Task: estimate the LDA result for SrMgCo2Si2 in P-3m1.
Answer: enthalpy of formation -0.49 eV per atom

Task: estimate the PET-OMat-S (machine-learned potential) result for Ta4SiCN2 in Pmm2.
Answer: enthalpy of formation -0.44 eV per atom